Computed values

DD-PBE0 predicts that a-In-Mg-Zn-O (In:Mg:Zn = 3:1:2) containing an H_i defect (remark: a learned potential made the glass; not checked against measurements; in r2SCAN it would probably ionise first at some sites) has a σ of the lowest single-hop E_m over sites (H transfer from metal to metal, charge -1) of 0.35 eV.

DD-PBE0 gives an O vacancy holding one H in amorphous SnO2 (remark: a learned potential made the glass; not checked against measurements; in r2SCAN it would probably ionise first at some sites) a standard deviation among sites of the lowest single-hop barrier for hydrogen hopping from a metal to a hydroxyl, charge state +1 of 0.51 eV and a σ of the lowest single-hop E_m over sites (H transfer from metal to metal, charge +1) of 0.81 eV.

HISS predicts that Cl on O's site in amorphous In-Ga-Zn oxide (In:Ga:Zn = 1:1:4) (remark: a learned potential made the glass; not checked against measurements; a lower hop is often missed; one hop doesn't show how mobile it is) has a SD of the lowest hop barrier over sites, Cl hopping at charge +1 of 0.55 eV.

HISS gives interstitial H in amorphous In-Sn oxide (In:Sn = 5:1) (remark: a learned potential made the glass; not checked against measurements; in r2SCAN it would probably ionise first at most sites; a larger cell would probably lower r2SCAN's barrier at some sites) a σ of the lowest single-hop E_m over sites (H transfer from metal to metal, charge -1) of 0.51 eV.